Simulation summary

With hybrid DFT (HSE06), we obtain for F replacing S (F_S) in zincblende MgS a trap level E_t − E_v (+/0) of 3.62 eV, a trap depth E_c − E_t (+/0) of 0.91 eV, a trap level E_t − E_v (0/-) of 3.73 eV and a trap depth E_c − E_t (0/-) of 0.80 eV.
Calculations on antisite N on the Al sublattice (N_Al) in YAl3N4 (Cm) (site 2a at 0.75 0 0.41) with r²SCAN with HSE06 band edges (remark: further charges may be stable) yield a trap level E_t − E_v (+/0) of 1.19 eV, a trap depth E_c − E_t (+/0) of 2.52 eV, a trap level E_t − E_v (0/-) of 2.46 eV, a trap depth E_c − E_t (0/-) of 1.25 eV, a trap level E_t − E_v (-/2-) of 2.55 eV and a trap depth E_c − E_t (-/2-) of 1.16 eV.
Calculations on Si replacing Al (Si_Al) in Cu2GaAlSe2S2 (C2) with hybrid DFT (HSE06) (remark: further charges may be stable) yield a trap level E_t − E_v (+/-) of 2.02 eV and a trap depth E_c − E_t (+/-) of 0.15 eV.
Calculations on Se vacancy in AgAlSeS (Cc) with hybrid DFT (HSE06) yield a trap level E_t − E_v (2+/0) of 0.98 eV, a trap depth E_c − E_t (2+/0) of 1.70 eV, a trap level E_t − E_v (0/-) of 2.22 eV and a trap depth E_c − E_t (0/-) of 0.46 eV.
Calculations on Li replacing Be (Li_Be) in wurtzite BeO (P6_3mc) with DFT (r2SCAN) yield a trap level E_t − E_v (+/0) of -0.18 eV and a trap level E_t − E_v (0/-) of 0.36 eV.
Calculations on Ba replacing Au (Ba_Au) in CuAuGa2O4 (P-6m2) with hybrid DFT (HSE06) (remark: further charges may be stable) yield a trap level E_t − E_v (+/0) of 1.44 eV and a trap depth E_c − E_t (+/0) of 0.05 eV.
With r²SCAN with HSE06 band edges, we obtain for a Ti vacancy defect (Vac_Ti) in anatase TiO2 (remark: further charges may be stable) a trap level E_t − E_v (4+/3+) of 0.41 eV, a trap depth E_c − E_t (4+/3+) of 3.23 eV, a trap level E_t − E_v (3+/0) of 1.02 eV, a trap depth E_c − E_t (3+/0) of 2.62 eV, a trap level E_t − E_v (0/4-) of 1.65 eV and a trap depth E_c − E_t (0/4-) of 1.99 eV.
Calculations on antisite Si on the Se sublattice (Si_Se) in Ba2SiSe4 (P2_1/m) (site 2e at 0.59 0.25 0.36) with r²SCAN+rVV10 with HSE06 band edges yield a trap level E_t − E_v (-/2-) of 2.51 eV and a trap depth E_c − E_t (-/2-) of 0.74 eV.
With r²SCAN with HSE06 band edges, we obtain for F replacing O (F_O) in CuMgVO4 (Cmcm) (site 8g at 0.25 0.02 0.25) (remark: further charges may be stable) a trap level E_t − E_v (+/0) of 1.44 eV and a trap depth E_c − E_t (+/0) of 1.20 eV.
Calculations on an O vacancy defect (Vac_O) in orthopyroxene MgGeO3 (site 8c at 0.03 0.69 0.49) with DD-RSH-CAM (remark: further charges may be stable) yield a trap level E_t − E_v (2+/0) of 4.16 eV and a trap depth E_c − E_t (2+/0) of 2.99 eV.
With hybrid DFT (HSE06), we obtain for Si on B's site in Ba2Mg(BO3)2 (R-3m) a trap level E_t − E_v (+/0) of 3.37 eV, a trap depth E_c − E_t (+/0) of 3.24 eV, a trap level E_t − E_v (0/-) of 3.40 eV and a trap depth E_c − E_t (0/-) of 3.21 eV.
Calculations on Li replacing Cd (Li_Cd) in CdGaSbS (R3m) with hybrid DFT (HSE06) yield a trap level E_t − E_v (0/-) of 0.03 eV and a trap depth E_c − E_t (0/-) of 0.88 eV.
Calculations on Li at an interstitial site next to N replacing O (Li_i–N_O) in wurtzite ZnO with PBE0 yield a trap level E_t − E_v (+/0) of 1.17 eV.
With r²SCAN+rVV10 with HSE06 band edges, we obtain for Co replacing Al (Co_Al) in Sr3AlAs3 (Cmce) a trap level E_t − E_v (+/0) of 0.17 eV, a trap depth E_c − E_t (+/0) of 1.42 eV, a trap level E_t − E_v (0/-) of 0.72 eV and a trap depth E_c − E_t (0/-) of 0.86 eV.
Calculations on F at an interstitial site next to C replacing O (F_i–C_O) in monoclinic HfO2 (P2_1/c) with DFT (r2SCAN) (remark: C_O–F_i(+5) can rearrange into a lower defect; C_O–F_i(+5) may not be converged; C_O–F_i(+4) can rearrange into a lower defect; C_O–F_i can rearrange into a lower defect) yield a trap level E_t − E_v (5+/4+) of 0.49 eV.
With hybrid DFT (HSE06), we obtain for Si replacing Ga next to Cu replacing Ga (Si_Ga–Cu_Ga) in zincblende GaAs (F-43m) a trap level E_t − E_v (0/-) of 0.27 eV and a trap depth E_c − E_t (0/-) of 1.08 eV.
With DD-RSH-CAM, we obtain for interstitial S (S_i) in Ba3TiS5 (I4/mcm) a trap level E_t − E_v (2+/+) of 0.41 eV, a trap depth E_c − E_t (2+/+) of 2.31 eV, a trap level E_t − E_v (+/0) of 0.51 eV, a trap depth E_c − E_t (+/0) of 2.20 eV, a trap level E_t − E_v (0/2-) of 2.29 eV and a trap depth E_c − E_t (0/2-) of 0.43 eV.
Calculations on Si on Al's site in YMgAlSe4 (Imma) with r²SCAN+rVV10 with HSE06 band edges yield a trap level E_t − E_v (+/0) of 1.37 eV and a trap depth E_c − E_t (+/0) of 0.02 eV.
Calculations on antisite Se on the Zn sublattice (Se_Zn) in MgZn2Se3 (Cc) (site 4a at 0.0 0.42 0.0) with r²SCAN with HSE06 band edges yield a trap level E_t − E_v (-/2-) of 1.99 eV and a trap depth E_c − E_t (-/2-) of 0.79 eV.
Calculations on a N vacancy defect (Vac_N) in Ca2NbN3 (C2/c) (site 8f at 0.14 0.44 0.06) with hybrid DFT (HSE06) (remark: further charges may be stable) yield a trap level E_t − E_v (3+/2+) of 0.51 eV, a trap depth E_c − E_t (3+/2+) of 1.54 eV, a trap level E_t − E_v (2+/+) of 1.18 eV and a trap depth E_c − E_t (2+/+) of 0.87 eV.
With r²SCAN+rVV10 with HSE06 band edges, we obtain for Al vacancy in GaAl4Sb5 (Imm2) (site 4d at 0 0.4 0.0) (remark: further charges may be stable) a trap level E_t − E_v (+/-) of 0.34 eV, a trap depth E_c − E_t (+/-) of 1.26 eV, a trap level E_t − E_v (-/2-) of 0.75 eV, a trap depth E_c − E_t (-/2-) of 0.85 eV, a trap level E_t − E_v (2-/3-) of 0.84 eV and a trap depth E_c − E_t (2-/3-) of 0.76 eV.
With r²SCAN with HSE06 band edges, we obtain for H at an interstitial site (H_i) in tetragonal double perovskite Sr2GaSbO6 a trap level E_t − E_v (+/0) of 3.22 eV and a trap depth E_c − E_t (+/0) of 0.01 eV.
Calculations on Al replacing Hf (Al_Hf) in orthorhombic SrHfO3 (Pnma) with r²SCAN with HSE06 band edges yield a trap level E_t − E_v (0/-) of 1.09 eV and a trap depth E_c − E_t (0/-) of 4.76 eV.
Calculations on S on Hg's site in HgBeS2 (Pna21) with DD-RSH-CAM (remark: further charges may be stable) yield a trap level E_t − E_v (2+/+) of 0.30 eV, a trap depth E_c − E_t (2+/+) of 2.65 eV, a trap level E_t − E_v (+/0) of 0.88 eV, a trap depth E_c − E_t (+/0) of 2.06 eV, a trap level E_t − E_v (0/2-) of 1.96 eV and a trap depth E_c − E_t (0/2-) of 0.98 eV.
Calculations on Al replacing Zn (Al_Zn) in ZnTe (F-43m) with r²SCAN+rVV10 with HSE06 band edges yield a trap level E_t − E_v (+/-) of 2.20 eV and a trap depth E_c − E_t (+/-) of 0.12 eV.
Calculations on B replacing Si (B_Si) in kyanite (Al2SiO5) (site 2i at 0.21 0.7 0.07) with r²SCAN with HSE06 band edges (remark: further charges may be stable) yield a trap level E_t − E_v (0/-) of 2.38 eV and a trap depth E_c − E_t (0/-) of 5.32 eV.
Calculations on a Mg vacancy defect (Vac_Mg) in MgPt3O6 (Cmmm) with r²SCAN with HSE06 band edges (remark: further charges may be stable) yield a trap level E_t − E_v (0/-) of 0.06 eV, a trap depth E_c − E_t (0/-) of 1.28 eV, a trap level E_t − E_v (-/2-) of 0.23 eV and a trap depth E_c − E_t (-/2-) of 1.10 eV.
Calculations on an O vacancy defect (Vac_O) in SrNb2O4 (Pbcm) (site 4d at 0.49 0.65 0.25) with r²SCAN with HSE06 band edges yield a trap level E_t − E_v (0/-) of 1.37 eV, a trap depth E_c − E_t (0/-) of 0.52 eV, a trap level E_t − E_v (-/2-) of 1.87 eV and a trap depth E_c − E_t (-/2-) of 0.02 eV.
With hybrid DFT (HSE06), we obtain for C replacing O (C_O) in Li3SbO4 (P2/c) (site 4g at 0.28 0.4 0.51) (remark: further charges may be stable) a trap level E_t − E_v (4+/2+) of 2.26 eV, a trap depth E_c − E_t (4+/2+) of 2.89 eV, a trap level E_t − E_v (2+/0) of 2.77 eV, a trap depth E_c − E_t (2+/0) of 2.38 eV, a trap level E_t − E_v (0/-) of 3.27 eV and a trap depth E_c − E_t (0/-) of 1.87 eV.
Calculations on F replacing O (F_O) in AgCd2AlO4 (I-42m) with r²SCAN with HSE06 band edges yield a trap level E_t − E_v (+/0) of 1.34 eV and a trap depth E_c − E_t (+/0) of 0.02 eV.
Calculations on C replacing As (C_As) in BeSnAsP (I2_12_12_1) with hybrid DFT (HSE06) yield a trap level E_t − E_v (0/-) of 0.03 eV and a trap depth E_c − E_t (0/-) of 1.35 eV.
Calculations on interstitial Ba (Ba_i) in Ba2SrO3 (Immm) with r²SCAN with HSE06 band edges (remark: further charges may be stable) yield a trap level E_t − E_v (2+/+) of 3.53 eV, a trap depth E_c − E_t (2+/+) of 0.02 eV, a trap level E_t − E_v (+/0) of 3.54 eV and a trap depth E_c − E_t (+/0) of 0.00 eV.